First-principles data

| crystal | symmetry | theory | result |
|---|---|---|---|
| RuNbTe₄ | No. 31 | r2SCAN+rVV10 | electrons per atom (filled shells, Ru 4d) 7.4; band centre from the Fermi level (filled shells, Ru 4d) -2.48 eV; electrons per atom (filled shells, Nb 4d) 4.3; band centre from the Fermi level (filled shells, Nb 4d) -2.50 eV; electrons per atom (filled shells, Te 5s) 1.8; band centre from the Fermi level (filled shells, Te 5s) -11.36 eV |
| Co₂N (dicobalt nitride) | No. 58 | r2SCAN | electrons per atom (filled shells, Co 3d) 7.7; band centre from the Fermi level (filled shells, Co 3d) -2.29 eV; electrons per atom (filled shells, N 2p) 4.2; band centre from the Fermi level (filled shells, N 2p) -7.26 eV |
| ZnPt₃Mg₂ | No. 164 | r2SCAN | electrons per atom (filled shells, Pt 5d) 9.4; band centre from the Fermi level (filled shells, Pt 5d) -3.51 eV; electrons per atom (filled shells, Zn 3d) 10; band centre from the Fermi level (filled shells, Zn 3d) -7.45 eV |
| PbCd₂Cs₄Ge | No. 38 | r2SCAN | electrons per atom (filled shells, Pb 6p) 3.9; band centre from the valence band top (filled shells, Pb 6p) -0.98 eV; electrons per atom (filled shells, Ge 4s) 1.8; band centre from the valence band top (filled shells, Ge 4s) -7.33 eV; electrons per atom (filled shells, Ge 4p) 3.9; band centre from the valence band top (filled shells, Ge 4p) -1.08 eV |
| Sn₂PtPd₃Gd₂ | No. 156 | r2SCAN | electrons per atom (filled shells, Gd 5d) 2.0; band centre from the Fermi level (filled shells, Gd 5d) -2.69 eV; electrons per atom (filled shells, Gd 4f) 7.1; band centre from the Fermi level (filled shells, Gd 4f) -5.31 eV; electrons per atom (filled shells, Pd 4d) 9.3; band centre from the Fermi level (filled shells, Pd 4d) -3.26 eV |
| AuMo₂Nb₃ | No. 123 | r2SCAN | electrons per atom (filled shells, Nb 4d) 4.2; band centre from the Fermi level (filled shells, Nb 4d) -2.26 eV; electrons per atom (filled shells, Mo 4d) 5.3; band centre from the Fermi level (filled shells, Mo 4d) -2.17 eV; electrons per atom (filled shells, Au 5d) 9.5; band centre from the Fermi level (filled shells, Au 5d) -5.42 eV |
| InBa₂KI₆ | No. 146 | r2SCAN+rVV10 | electrons per atom (filled shells, K 3p) 6.0; band centre from the valence band top (filled shells, K 3p) -13.32 eV; electrons per atom (filled shells, Ba 5p) 6.0; band centre from the valence band top (filled shells, Ba 5p) -12.91 eV; electrons per atom (filled shells, In 5s) 2.0; band centre from the valence band top (filled shells, In 5s) -2.43 eV |
| RuAcNaH₆ | No. 156 | r2SCAN | electrons per atom (filled shells, H 1s) 1.1; band centre from the valence band top (filled shells, H 1s) -3.46 eV |
| RhTe₅ | No. 65 | r2SCAN+rVV10 | electrons per atom (filled shells, Rh 4d) 8.4; band centre from the Fermi level (filled shells, Rh 4d) -2.30 eV; electrons per atom (filled shells, Te 5s) 1.9; band centre from the Fermi level (filled shells, Te 5s) -11.59 eV; electrons per atom (filled shells, Te 5p) 4.0; band centre from the Fermi level (filled shells, Te 5p) -3.42 eV |
| Pt2AuS4 | P2/m | r2SCAN | electrons per atom (filled shells, Pt 5d) 8.4; band centre from the valence band top (filled shells, Pt 5d) -3.97 eV; electrons per atom (filled shells, Au 5d) 9.6; band centre from the valence band top (filled shells, Au 5d) -3.43 eV; electrons per atom (filled shells, S 3p) 4.4; band centre from the valence band top (filled shells, S 3p) -4.11 eV |
| Ca2HfTaN4 | P2/m | r2SCAN | electrons per atom (filled shells, Hf 5d) 2.1; band centre from the Fermi level (filled shells, Hf 5d) -4.82 eV; electrons per atom (filled shells, Ta 5d) 2.9; band centre from the Fermi level (filled shells, Ta 5d) -4.92 eV; electrons per atom (filled shells, N 2p) 4.4; band centre from the Fermi level (filled shells, N 2p) -4.43 eV |
| Al₈Pd₂Ce | No. 12 | r2SCAN | electrons per atom (filled shells, Al 3p) 2.1; band centre from the Fermi level (filled shells, Al 3p) -3.69 eV |
| ordered AgI₀.₂₅Cl₀.₇₅ | No. 121 | r2SCAN+rVV10 | electrons per atom (filled shells, Ag 4d) 9.9; band centre from the valence band top (filled shells, Ag 4d) -2.36 eV; electrons per atom (filled shells, I 5p) 5.4; band centre from the valence band top (filled shells, I 5p) -2.32 eV; electrons per atom (filled shells, Cl 3p) 5.6; band centre from the valence band top (filled shells, Cl 3p) -3.49 eV |
| YNi2Ga3 | P6/mmm | r2SCAN | electrons per atom (filled shells, Y 4d) 2.1; band centre from the Fermi level (filled shells, Y 4d) -2.77 eV; electrons per atom (filled shells, Ni 3d) 8.9; band centre from the Fermi level (filled shells, Ni 3d) -2.21 eV; electrons per atom (filled shells, Ga 4s) 1.0; band centre from the Fermi level (filled shells, Ga 4s) -7.42 eV |
| TlCsSiSe₃ | No. 2 | r2SCAN+rVV10 | electrons per atom (filled shells, Se 4p) 4.6; band centre from the valence band top (filled shells, Se 4p) -1.89 eV |
| Ga₄Pd₃NiLa₂ | No. 115 | r2SCAN | electrons per atom (filled shells, La 5d) 2.0; band centre from the Fermi level (filled shells, La 5d) -2.52 eV; electrons per atom (filled shells, La 4f) 0.2; band centre from the Fermi level (filled shells, La 4f) -1.83 eV; electrons per atom (filled shells, Ni 3d) 8.9; band centre from the Fermi level (filled shells, Ni 3d) -1.68 eV |